* tetragonal Np4 Te5 in I4/m: r²SCAN formation enthalpy -1.4 eV atom⁻¹